Simulation summary

r2SCAN gives the La-Y-Al compound LaY2Al9 (R-3m) an unscreened Drude ħω_p of 3.53 eV, a lowest bare plasma energy over all polarisations of 3.21 eV, a lowest bulk plasmon energy of 14.26 eV, a Q_LSP (−ε′/ε″) at 633 nm of 0.39, a percentage of solar radiation absorbed by an opaque slab of 32 % and a luminous transmittance T_lum for a 10 nm thin film of 17 %.
r2SCAN predicts that the W-Pt-Cu compound WPtCu (P4/nmm) has an unscreened Drude ħω_p of 5.19 eV, a lowest bare plasma energy over all polarisations of 3.64 eV, a Q_LSP (−ε′/ε″) at 633 nm of 0.07, a percentage of solar radiation absorbed by an opaque slab of 36 %, a luminous transmittance T_lum for a 10 nm thin film of 14 % and a hyperbolic spectral bandwidth Δ(ħω) of 0.00 eV.
r2SCAN predicts that HfNbMo (Amm2) has an unscreened Drude ħω_p of 3.94 eV, a lowest bare plasma energy over all polarisations of 2.35 eV, a lowest bulk plasmon energy of 20.91 eV, a Q_LSP (−ε′/ε″) at 633 nm of 0.12, a percentage of solar radiation absorbed by an opaque slab of 35 % and a luminous transmittance T_lum for a 10 nm thin film of 14 %.
r2SCAN predicts that the Hf-Pt-Cu compound Hf2PtCu (P2_1/m) has an unscreened Drude ħω_p of 3.06 eV, a lowest bare plasma energy over all polarisations of 2.63 eV, a lowest bulk plasmon energy of 15.48 eV, a Q_LSP (−ε′/ε″) at 633 nm of 0.16, a percentage of solar radiation absorbed by an opaque slab of 45 % and a luminous transmittance T_lum for a 10 nm thin film of 28 %.
r2SCAN+rVV10 gives ScTeS (Cmcm) an unscreened Drude ħω_p of 3.75 eV, a lowest bare plasma energy over all polarisations of 1.42 eV, a lowest bulk plasmon energy of 1.60 eV, an energy width of the transparent range above the plasmon of 0.00 eV, a percentage of solar radiation absorbed by an opaque slab of 63 % and a luminous transmittance T_lum for a 10 nm thin film of 51 %.
r2SCAN predicts that the Mn-Ni-Al compound MnNi2Al5 (I4/mmm) has an unscreened Drude ħω_p of 5.07 eV, a lowest bare plasma energy over all polarisations of 4.99 eV, a lowest bulk plasmon energy of 17.55 eV, a Q_LSP (−ε′/ε″) at 633 nm of 0.12, a percentage of solar radiation absorbed by an opaque slab of 40 % and a luminous transmittance T_lum for a 10 nm thin film of 20 %.
r2SCAN+rVV10 gives La6As2P3Se (C2/m) an unscreened Drude ħω_p of 2.87 eV, a lowest bare plasma energy over all polarisations of 2.80 eV, a lowest bulk plasmon energy of 0.87 eV, an energy width of the transparent range above the plasmon of 0.35 eV, a percentage of solar radiation absorbed by an opaque slab of 68 % and a luminous transmittance T_lum for a 10 nm thin film of 49 %.
r2SCAN gives the barium niobium oxide Ba4Nb14O23 (Cmmm) an unscreened Drude ħω_p of 1.98 eV, a lowest bare plasma energy over all polarisations of 1.06 eV, a lowest bulk plasmon energy of 13.34 eV, a percentage of solar radiation absorbed by an opaque slab of 64 %, a luminous transmittance T_lum for a 10 nm thin film of 43 % and a hyperbolic spectral bandwidth Δ(ħω) of 0.17 eV.
r2SCAN predicts that the Mg-Ag-Ga compound MgAgGa3 (P2_1/m) has an unscreened Drude ħω_p of 6.20 eV, a lowest bare plasma energy over all polarisations of 5.62 eV, a lowest bulk plasmon energy of 12.75 eV, a Q_LSP (−ε′/ε″) at 633 nm of 0.74, a percentage of solar radiation absorbed by an opaque slab of 23 % and a luminous transmittance T_lum for a 10 nm thin film of 12 %.
r2SCAN gives the Sc-V-Ni compound Sc2VNi9 (P4/mmm) an unscreened Drude ħω_p of 2.66 eV, a lowest bulk plasmon energy of 11.05 eV, a percentage of solar radiation absorbed by an opaque slab of 37 %, a luminous transmittance T_lum for a 10 nm thin film of 10 %, a hyperbolic spectral bandwidth Δ(ħω) of 0.00 eV and a mean ε2 over 800–2500 nm (interband only, no Drude term) of 41.
r2SCAN gives the Sc-W-Bi compound Sc6WBi2 (P-62m) an unscreened Drude ħω_p of 1.11 eV, a lowest bare plasma energy over all polarisations of 0.89 eV, a lowest bulk plasmon energy of 14.27 eV, a Q_LSP (−ε′/ε″) at 633 nm of 0.12, a percentage of solar radiation absorbed by an opaque slab of 49 % and a luminous transmittance T_lum for a 10 nm thin film of 31 %.
r2SCAN gives the Pd-Ta-Al compound Pd2TaAl (P4/mmm) an unscreened Drude ħω_p of 6.29 eV, a lowest bare plasma energy over all polarisations of 5.65 eV, a lowest bulk plasmon energy of 17.39 eV, a Q_LSP (−ε′/ε″) at 633 nm of 0.52, a percentage of solar radiation absorbed by an opaque slab of 37 % and a luminous transmittance T_lum for a 10 nm thin film of 39 %.